First-principles data

- tetragonal Ga2 Se2 Te1 (I41md): r²SCAN enthalpy of formation -0.62 eV per atom
- orthorhombic Ge4 La2 Ni1 Pt1 (Amm2), (1,1) superlattice: GGA-PBEsol enthalpy of formation -0.90 eV per atom
- trigonal Ag1 Rh2 (P-3m1): revTPSS enthalpy of formation 0.16 eV per atom
- CdZn2Sb2 (P-3m1): HSE (remark: doubtful: it includes the strain energy of another functional's geometry) enthalpy of formation -0.04 eV per atom
- CuCrTe2 (R-3m): GGA-PBEsol enthalpy of formation 0.10 eV per atom
- orthorhombic Ag1 In1 (Pnma): HSE enthalpy of formation -0.04 eV per atom
- tetragonal Ag1 Ga3 P2 Se2 (P-4m2): GGA-PBEsol enthalpy of formation -0.39 eV per atom
- monoclinic ordered HfTaIn0.5Ga0.5 (P2/c), (2,2) superlattice: BEEF-vdW (remark: doubtful: it includes the strain energy of another functional's geometry) enthalpy of formation -0.04 eV per atom